Calculations on an O atom (neighbours Ga at 1.85 Å (which has 4 O), Ga at 1.88 Å (5 O), Zn at 1.94 Å (4 O)) in a-InGaZnO4 (cooling rate 3 K/ps) (quenched sample no. 1, free of defects, convolved with a 1 eV broadening function, energies calibrated on the observed peak of ZnO) with LAK with a full core hole on r2SCAN geometries (remark: not checked against measurements; a learned potential made the glass) yield a peak absorption cross section at the oxygen K edge (1st peak out of 2) of 1.31 Mb and an O K-edge XANES peak height (absolute cross section, 2nd of 2 peaks) of 0.39 Mb.